| crystal | case | method | remark | result |
|---|---|---|---|---|
| amorphous In-Zn oxide (In:Zn = 5:1) | In atom (bonded to 5 O; 3.88 Å from the defect) at an O vacancy with one H 2.8 Å away (charge -1; as H on metal; the missing O was bonded to 2 In and 1 Zn; the metals nearest to the vacant site are In at 1.8 Å, Zn at 1.9 Å, In at 2.5 Å, Zn at 2.7 Å and In at 3.6 Å) | r²SCAN | such values missed their lab check, which had only other elements; a learned potential made the glass; it may ionize in a larger cell; metals trap two of the electrons, and in HSE06 such forms are almost never as stable as charge +1 | ¹¹⁵In quadrupolar coupling constant C_Q 233 MHz; asymmetry parameter η of the electric field gradient tensor 0.76 |
| amorphous InZnO_x (In/Zn = 1/1) | In atom (bonded to 4 O; 3.77 Å from the defect) at an O vacancy holding one H (charge -1; as H on metal; the missing O was bonded to 3 In; nearest metals In at 2.1 Å, In at 2.2 Å, In at 2.3 Å, Zn at 3.1 Å and Zn at 3.2 Å) | r²SCAN | such values missed their lab check, which had only other elements; a learned potential made the glass; it may ionize in a larger cell; metals trap two of the electrons, and in HSE06 such forms are almost never as stable as charge +1 | ¹¹⁵In quadrupolar coupling constant C_Q -318 MHz; asymmetry parameter η of the electric field gradient tensor 0.57 |
| amorphous In-Ga oxide (In:Ga = 1:5) | In atom (bonded to 6 O; 3.65 Å from the defect) at an O vacancy (charge 0; the missing O was bonded to 3 Ga; nearest metals Ga at 1.5 Å, Ga at 1.8 Å, Ga at 2.4 Å, Ga at 2.9 Å and In at 3.6 Å) | r²SCAN | such values missed their lab check, which had only other elements; a learned potential made the glass | ¹¹⁵In quadrupolar coupling constant C_Q -124 MHz; asymmetry parameter η of the electric field gradient tensor 0.62 |
| amorphous 3:2:1 indium-gallium-zinc oxide | In atom (bonded to 6 O at 2.12 to 2.49 Å) (the lower in coupling of 2 such), non-defective cell, melt-quench realization 3 | HSE06 on r2SCAN geometries | such values missed their lab check, which had only other elements; a learned potential made the glass | ¹¹⁵In quadrupolar coupling constant C_Q -263 MHz |
| amorphous 1:3:2 indium-gallium-zinc oxide | In atom (bonded to 5 O at 2.03 to 2.47 Å), non-defective cell, melt-quench realization 6 | HSE06 on r2SCAN geometries | such values missed their lab check, which had only other elements; a learned potential made the glass | ¹¹⁵In quadrupolar coupling constant C_Q -401 MHz |
| amorphous 10:1:1 indium-gallium-zinc oxide | In atom (neighbours O at 2.15, 2.18, 2.20 and 2.33 Å; H at 1.74 Å; nearest metal Zn at 3.33 Å; 1.74 Å from the defect) at interstitial H (charge -1; as H on metal; nearest metals In at 1.7 Å, Zn at 2.2 Å, Ga at 3.0 Å, In at 3.1 Å and In at 3.5 Å) | HSE06 on r2SCAN geometries | such values missed their lab check, which had only other elements; a learned potential made the glass; usually not the lowest form at this charge; includes a lasting rearrangement of the glass | ¹¹⁵In quadrupolar coupling constant C_Q -324 MHz; asymmetry parameter η of the electric field gradient tensor 0.36 |
| amorphous In-Ga oxide (In:Ga = 2:1) | In atom (bonded to 5 O at 2.07 to 2.13 Å), defect-free, quenched sample 8 | HSE06 on r2SCAN geometries | such values missed their lab check, which had only other elements; a learned potential made the glass; the sign means little, as η is near 1 | ¹¹⁵In quadrupolar coupling constant C_Q 156 MHz |
| amorphous 1:1:2 indium-gallium-zinc oxide | In atom (bonded to 5 O; to 6 O without the defect; 2.02 Å from the defect) at an O vacancy with one H 2.4 Å away (charge -1; as H on metal; the missing O was bonded to 1 In, 1 Ga and 2 Zn; the metals nearest to the vacant site are Zn at 1.5 Å, Zn at 1.6 Å, In at 2.0 Å, Ga at 3.0 Å and Ga at 3.6 Å) | HSE06 on r2SCAN geometries | such values missed their lab check, which had only other elements; a learned potential made the glass; it may ionize in a larger cell; metals trap two of the electrons, and in HSE06 such forms are almost never as stable as charge +1; includes a lasting rearrangement of the glass | ¹¹⁵In quadrupolar coupling constant C_Q -336 MHz |
| amorphous 1:2:1 indium-gallium-zinc oxide | In atom (bonded to 6 O; 3.96 Å from the defect) at interstitial H (charge -1; as H on metal; nearest metals Ga at 1.6 Å, Ga at 1.8 Å, Ga at 2.8 Å, In at 3.0 Å and Ga at 3.2 Å) | HSE06 on r2SCAN geometries | such values missed their lab check, which had only other elements; a learned potential made the glass; usually not the lowest form at this charge | ¹¹⁵In quadrupolar coupling constant C_Q -193 MHz |
| amorphous 2:1:2 indium-gallium-zinc oxide | In atom (bonded to 5 O; 3.87 Å from the defect) at interstitial H (charge +1; as a hydroxyl; nearest metals Ga at 2.4 Å, Zn at 2.4 Å, Ga at 2.9 Å, Zn at 3.0 Å and In at 3.3 Å) | LAK on r2SCAN geometries | such values missed their lab check, which had only other elements; a learned potential made the glass | ¹¹⁵In quadrupolar coupling constant C_Q 211 MHz |
| amorphous In-Ga-Zn oxide (In:Ga:Zn = 5:1:3) | In atom (bonded to 5 O at 2.05 to 2.57 Å), defect-free, quenched sample 5 | HSE06 on r2SCAN geometries | such values missed their lab check, which had only other elements; a learned potential made the glass; the sign means little, as η is near 1 | ¹¹⁵In quadrupolar coupling constant C_Q -347 MHz |
| amorphous 1:4:1 indium-gallium-zinc oxide | In atom (bonded to 5 O at 2.08 to 2.20 Å), non-defective cell, melt-quench realization 6 | HSE06 on r2SCAN geometries | such values missed their lab check, which had only other elements; a learned potential made the glass; the sign means little, as η is near 1 | ¹¹⁵In quadrupolar coupling constant C_Q -152 MHz |